Si dangling bond (backed by two O and one Si) with added S near the interface of SiO2 on Si(001) (model 2), in the amorphous SiO2, 0.9 Å away from interface 1 by HSE06 (remark: one site in one model; the defect moves or rebonds away from this site; the site was built around H, so may be tight; a lower structure may be missing; the passivant also bonds to other atoms; not checked against measurements) -> Eb(S) at constant q = +1 (vs. free S atom, Eb > 0 means bound) 0.55 eV
missing O atom with S added, near the boundary of amorphous SiO2 on amorphous InGaZnO4, in the amorphous InGaZnO4, 0.7 Å away from interface 2 by HSE06 (remark: one site in one model; not checked against measurements) -> Eb(S) at constant q = +1 (vs. free S atom, Eb > 0 means bound) 2.80 eV, Eb(S) at constant q = 0 (vs. free S atom, Eb > 0 means bound) 4.63 eV
an O vacancy with added S near the interface of amorphous HfO2 on amorphous InGa3Zn2O8, 0.2 Å into the amorphous HfO2 from interface 1 by r2SCAN (remark: one site in one model; includes a wider rearrangement of the stack; a lower structure may be missing; the passivant doesn't stay bonded at the defect; an unsure charge correction; not checked against measurements) -> binding energy of S relative to a free S atom (positive if bound), Fermi level at the VBM of amorphous InGa3Zn2O8 9.23 eV, Eb(S) at EF = midgap of a-InGa3Zn2O8 (vs. free S atom, Eb > 0 means bound) 5.82 eV
Si dangling bond with three C neighbors and an added S atom near the polar 4H-SiC/SiO2 interface, in the 4H-SiC, 0.8 Å away from interface 1 with SiO2, Si face (0001) by HISS (remark: one site in one model; the site was built around H, so may be tight; a lower structure may be missing; the passivant also bonds to other atoms; not checked against measurements) -> Eb(S) at constant q = -1 (vs. free S atom, Eb > 0 means bound) 4.22 eV, energy released on binding a free S atom with the Fermi level in the middle of the 4H-SiC band gap 2.36 eV, sulfur binding energy referenced to the isolated atom in the n-type limit (Fermi energy at the CBM of 4H-SiC, positive if favorable) 4.22 eV
regular Si-Si bond with added S near the interface of SiO2 on Si0.75Ge0.25(001) strained to Si, within Si0.75Ge0.25, 1.6 Å from interface no. 1 by r2SCAN (remark: one site in one model; not checked against measurements) -> Eb(S) at constant q = 0 (vs. free S atom, Eb > 0 means bound) 3.64 eV, S BE w.r.t. isolated atom (Fermi level at Si0.75Ge0.25 VB maximum, positive = bound) 3.64 eV, energy released on binding a free S atom with the Fermi level in the middle of the Si0.75Ge0.25 band gap 3.64 eV, E_bind(S) (isolated-atom reference, exothermic positive, EF = E_CBM of Si0.75Ge0.25) 3.64 eV